[r2SCAN] D022-TiGa3 (remark: not checked against measurements): (ħω_p,a)² = 24.8 eV², (ħω_p,c)² = 20.2 eV²
[r2SCAN] InGaZnO4 (amorphous, quench rate = 3 K/ps), O atom (bonded to 2 In, 1 Ga and 1 Zn at 1.90 to 2.27 Å) (the lower in coupling of 2 such), defect-free quenched configuration #8 (remark: such values missed their lab check; a learned potential made the glass): C_Q (e²qQ/h) of ¹⁷O = -3.83 MHz, η (EFG) = 0.29
[r2SCAN on r2SCAN+rVV10 geometries] monoclinic HfO2(-111) hydroxylated to 2.3 bridged and 2.3 terminal OH groups/nm², C atom (in C6H16HfN2; bonded to 2 H, N and C; C-N 1.49 Å, C-C 1.53 Å) of the adsorbed product of the step O-H* + O-Hf(NEtMe)3* → (O)2Hf(NEtMe)2* + HNEtMe (earlier: Hf(NEtMe)4 binds at O-H and loses NEtMe as HNEtMe), surface concentration Γ = 0.76 nm⁻² (remark: the product may have lower forms): ground-state partial charge on C from Bader analysis = 0.29 e, Bader atomic charge q(C) in the core-hole final state, hole charge counted = -0.77 e, adsorbate Bader electron gain in the core-hole state (overstates charge transfer) = 0.17
[PBEsol] antipolar orthorhombic ZrO2 (space group Pbca) in which yttrium and cerium substitute for 6.25% and 3.12% of the cations, respectively, and 1.56% of the oxygen sites are left empty to compensate, stress-free, Zr29Y2CeO63 SQS supercell, one configuration (remark: not checked against measurements): ΔE vs. Pca2_1 = -4.4 meV per formula unit